{"formula": "oxygen vacancy (V_O) in the vicinity of the β-Ga2O3(010)/amorphous SiO2 interface", "case": "0.9 Å into the β-Ga2O3 layer from interface 1, site with 3 gallium neighbours", "xc": "HISS", "remark": "one site in one model; the same calculation in HSE06 missed its lab check", "transition level above valence band of β-Ga2O3 (+2/0) [eV]": 3.58}
{"formula": "C on O's site near the interface of amorphous Al2O3 on β-Ga2O3(-201)", "case": "3.4 Å into the β-Ga2O3 from interface 1", "xc": "TASK", "remark": "one site in one model; a metastable level in HSE06; includes a wider rearrangement of the stack; an unsure charge correction; the same calculation in HSE06 missed its lab check", "transition level above valence band of β-Ga2O3 (+3/+2) [eV]": 1.46}